Calculated properties

A freestanding 3.13-nm-thick (100)-oriented thin film of cubic AlRu (Pm-3m) (21 atomic layers, both faces Al-terminated) was studied in r2SCAN meta-GGA (remark: this method missed its lab check on elements' work functions), where its work function equals 3.17 eV.
a coherent epitaxial Ir film on Cu(111) (3 monolayers) was studied in r2SCAN+rVV10, where its work function Φ equals 5.66 eV, its nearest-neighbour distance between first-layer atoms and substrate Cu atoms equals 2.65 Å, its QTAIM (Bader) charge per atom of the first layer equals -0.13 e, its abs(μ_spin) per atom (Hirshfeld, top layer) equals 0.00 μ_B and its surface-layer d-band centre with respect to the Fermi level equals -2.84 eV.
Within rev-vdW-DF2//r2SCAN+rVV10, ruthenium (10-10) surface, bare before adsorption, with 13.1 × 10¹⁴ O atoms/cm² adsorbed (0.92 nm² cell) (remark: r2SCAN+rVV10 missed its lab check on level shifts; r2SCAN+rVV10's magnetism here may be an artefact) is found to have a work function Φ of 6.97 eV and a work function change relative to the unmodified surface of 1.96 eV.
Within r2SCAN meta-GGA, a free-standing 1.25 nm diameter [110] nanowire of NbP (I41md) (36 atoms per repeat, as Nb18P18) (remark: this method missed its lab check on elements' work functions; partly reconstructed from the ideal cut; magnetic here, unlike the bulk, perhaps spuriously) is found to have a work function of 4.15 eV.
Cp/CoSi(100) (Co/Si-terminated) (1.56 nm² cell) was studied in rev-vdW-DF2, where its φ (coverage 0.6 nm⁻²) equals 4.55 eV, its mean Bader partial charge summed over each adsorbate, at 0.6 adsorbates per square nanometer equals -0.57 e, its φ (coverage 1.3 nm⁻²) equals 4.42 eV, its mean Bader partial charge summed over each adsorbate, at 1.3 adsorbates per square nanometer equals -0.59 e, its φ (coverage 1.9 nm⁻²) equals 4.33 eV and its mean Bader partial charge summed over each adsorbate, at 1.9 adsorbates per square nanometer equals -0.62 e.
a layer of CO adsorbed on the nitrogen-terminated (10-11) face of epsilon-TaN (1.12 nm² cell) was studied in rev-vdW-DF2, where its φ (coverage 0.9 nm⁻²) equals 4.53 eV, its mean Bader partial charge summed over each adsorbate, at 0.9 adsorbates per square nanometer equals -1.41 e, its φ (coverage 3.6 nm⁻²) equals 5.48 eV, its mean Bader partial charge summed over each adsorbate, at 3.6 adsorbates per square nanometer equals -0.45 e, its φ (coverage 5.4 nm⁻²) equals 5.60 eV and its mean Bader partial charge summed over each adsorbate, at 5.4 adsorbates per square nanometer equals -0.47 e.
A full inhibitor layer of diethyl sulfide (bound by Et2S → C4H9S* + ½ H2) on bare Cu(111) (1.48 nm² cell, 2.7 molecules per nm²) was studied in r2SCAN+rVV10 (remark: the full layer is unfavourable at 200 °C and 100 Pa), where its work function Φ equals 3.11 eV.
An isolated [110] wire in vacuum, 1.47 nm in diameter, of cubic Al (Fm-3m) (30 atoms per repeat) was studied in RPBE on rescaled r2SCAN geometries (remark: this method missed its lab check on elements' work functions), where its work function equals 4.10 eV.